Simulation summary

r²SCAN run on orthorhombic K2Ca9Ni6Ru18P24 (Cmm2) finished: theoretical density = 5.56 g/cc, E_compound − E_competing phases = 24 meV/atom, energy of cohesion = 5.03 eV atom⁻¹, electronic density of states at the Fermi level N(EF) = 0.42 per eV per atom